Simulation summary

We ran r²SCAN on a neutral Ba-on-Ca antisite defect (Ba$_\text{Ca}$) in InZnCaBa in F-43m (relative to the pure elements, supercell of 32 atoms) and found that its energy of formation is 0.19 eV.
When a Cr-for-Cu substitution (Cr$_\text{Cu}$) in L10 CuAu (site fraction 1/16) is calculated with GGA-PBEsol, the near-Fermi-level density of states (DOS, window half-width ≈ 0.4 eV) is 0.332 states/eV per atom, the spin polarization ratio near the Fermi energy is 5.05 %, the total spin magnetic moment of the cell is 3.732 Bohr magnetons and the maximum atom-resolved spin moment is 3.415 Bohr magnetons.
When PtTiZr$_2$S$_8$ in P2/m is calculated with r2SCAN+rVV10, the average volume per atom is 21.0 Å³/atom.
We ran HSE on the Nb$_2$Ta$_2$Ti(110) surface in C2/m (film thickness 13.0 Å) and found that its work function Φ is 3.95 eV.
We ran HSE on the CuNiZr$_2$(010) surface in P2$_1$/m (film thickness 4.1 Å) and found that its near-Fermi-level density of states (DOS, window half-width ≈ 0.2 eV) is 0.447 states/eV per atom.
When a Mn-for-Co substitution (Mn$_\text{Co}$) (site 1 of 2) in Co$_3$YO$_6$ in C2/m (site fraction 1/9) is calculated with PBEsol+SOC, the total spin magnetic moment of the cell is 3.989 Bohr magnetons, the maximum atom-resolved spin moment is 3.397 Bohr magnetons and the largest magnitude of the atomic orbital moment μ$_L$ is 0.005 Bohr magnetons.
We ran rVV10 on the AlCuNiIr(110) surface in F-43m (film thickness 8.2 Å) (remark: doubtful: it includes the strain energy of another functional's geometry) and found that its surface energy is 1.97 J m⁻².
We ran r²SCAN on Ca2Rh2In7Sn in Cm (far pair) (remark: doubtful: the cell, or its vacuum, may be too small for this result) and found that its energy change ΔE on forming the pair from isolated defects is 0.138 eV.
When a neutral P-on-S antisite defect (P$_\text{S}$) in a sheet of CdAg$_2$P$_2$S$_6$ (supercell of 33 atoms) is calculated with r²SCAN (remark: doubtful), the E$_{vac}$ − E$_{CBM}$ is 5.45 eV.
We ran HSE03 on Zn$_2$Rh$_3$Zr in P-3m1 and found that its near-Fermi-level density of states (DOS, window half-width ≈ 0.4 eV) is 0.294 states/eV per atom.
When Cd substituting for Ga in Sr2Ni9Ga in Cmmm (1 in 4) is calculated with vdW-DF2 (remark: doubtful: it includes the strain energy of another functional's geometry), the substitution energy is 0.92 eV.
We ran GGA-PBEsol on the (010) surface of BaAg2VS4 in I222 (7.0 Å film) and found that its surface energy is 0.24 J m⁻².